First-principles data

HSE06+D3 gives InSiS₃ (P-31m) (+1% (0001) biaxial strain, out-of-plane dimension fixed) (remark: without LO-TO splitting) a highest optical phonon frequency at Γ of 605 cm^-1. r2SCAN gives CaZnGa (P6₃/mmc) (under an applied pressure of 0.5 GPa) (remark: without LO-TO splitting) a highest optical phonon frequency at Γ of 206 cm^-1.